Computed values

With PBEsol, we obtain for a neutral In antisite on the Al site (In(Al)) (site 1 of 4) in InAl₃P₄ (space group P4̄m2) (32-atom cell, μi = μi(pure element)) a ΔEf of 0.8 eV.